Calculated properties

HISS predicts that the (110) surface of Ti2NiAu (P4mm) (6.7 Å film) has a N(E) within ~0.2 eV of EF of 0.483 states/eV per atom. GGA-PBEsol predicts that the (11-20) surface plane of ScInO (R-3m) (10.3 Å film) has a N(E) within ~0.2 eV of EF of 0.316 states/eV per atom. GGA-PBEsol gives the (1 0 0) surface plane of AuCu3In (Imma) (8.2 Å film) a N(E) within ~0.2 eV of EF of 0.337 states/eV per atom. HSE12s predicts that the (1 0 0) surface plane of LaRhGa (P4/nmm) (10.7 Å film) has a N(E) within ~0.2 eV of EF of 0.698 states/eV per atom. WC gives a (001) slab of Fe4Co3 (about 10 Å thick ({100} on the underlying cubic axes)) a N(E) within ~0.2 eV of EF of 1.101 states/eV per atom, a spin polarization around the Fermi energy of -72.61 % and a max. atomic spin moment ms of 2.907 Bohr magnetons. r²SCAN gives the (1 0 0) surface plane of MgAg2Cu (I4/mmm) (8.0 Å film) a N(E) within ~0.2 eV of EF of 0.326 states/eV per atom. r2SCAN+D3(BJ) gives TiNbSi (P-62m) a N(E) within ~0.2 eV of EF of 0.743 states/eV per atom. HSE gives a (10-10) film of Zr3Ir2PdAl3 (about 12 Å thick (on the ordered crystal's own axes), with Ti for the outermost Zr) a N(E) within ~0.2 eV of EF of 0.430 states/eV per atom. optB88-vdW gives the (1 1 0) surface plane of HfZr2Cu (P4/mmm) (11.1 Å film) a N(E) within ~0.2 eV of EF of 1.296 states/eV per atom. r2SCAN+rVV10 predicts that Ti4IrCo (P4/mmm) has a N(E) within ~0.2 eV of EF of 0.581 states/eV per atom, a spin polarization around the Fermi energy of 3.53 % and a max. atomic spin moment ms of 1.228 Bohr magnetons. HSE predicts that the (10-10) surface of CoPt2 (P-62m) (6.3 Å film) has a N(E) within ~0.2 eV of EF of 0.391 states/eV per atom, a spin polarization around the Fermi energy of -38.00 % and a max. atomic spin moment ms of 2.498 Bohr magnetons. r²SCAN predicts that the (0 1 0) surface plane of CrIrNi (P21/m) (8.3 Å film) has a N(E) within ~0.2 eV of EF of 0.951 states/eV per atom. optPBE-vdW predicts that the (100) surface of LaIrSn3 (I4mm) (7.1 Å film) has a N(E) within ~0.2 eV of EF of 0.512 states/eV per atom. r²SCAN gives a (11-20) slab of Ba2Pt (about 9 Å thick, with Cu for the outermost Pt) (remark: doubtful) a N(E) within ~0.2 eV of EF of 0.917 states/eV per atom. LDA predicts that the (1 1 0) surface plane of Pt5Al (P4/mmm) (5.9 Å film) has a N(E) within ~0.2 eV of EF of 1.194 states/eV per atom. GGA-PBEsol gives the (11-20) surface plane of NiCu3 (P-6m2) (3.7 Å film) a N(E) within ~0.2 eV of EF of 0.657 states/eV per atom, a spin polarization around the Fermi energy of -39.78 % and a max. atomic spin moment ms of 0.636 Bohr magnetons. r²SCAN gives the (100) surface of V7Pt (I4/mmm) (8.4 Å film) a N(E) within ~0.2 eV of EF of 1.019 states/eV per atom. r²SCAN gives a (001) slab of Ta3Mo4 (about 11 Å thick ({100} on the underlying cubic axes), with W for the outermost Mo) a N(E) within ~0.2 eV of EF of 1.464 states/eV per atom. HSE12 predicts that a (001) slab of CaIn2Ir4Sn4 (about 14 Å thick (on the ordered crystal's own axes), with Ga for the outermost Sn) has a N(E) within ~0.2 eV of EF of 0.256 states/eV per atom. r2SCAN+D3(BJ) gives the (0 0 1) surface plane of Ca4In2O (I41/amd) (13.7 Å film) a N(E) within ~0.2 eV of EF of 0.677 states/eV per atom. GAM predicts that TaPd3 (P63/mmc) has a N(E) within ~0.2 eV of EF of 0.521 states/eV per atom. GGA-PBEsol gives the (101) surface of SrNi4Ga2 (I4/mcm) (13.1 Å film) a N(E) within ~0.2 eV of EF of 0.767 states/eV per atom. EV93 predicts that the (0 1 0) surface plane of HfPdSi2 (Pmc21) (20.9 Å film) has a N(E) within ~0.2 eV of EF of 0.562 states/eV per atom. r²SCAN predicts that the (010) surface of IrCo5Al6 (Cmmm) (18.2 Å film) has a N(E) within ~0.2 eV of EF of 0.420 states/eV per atom.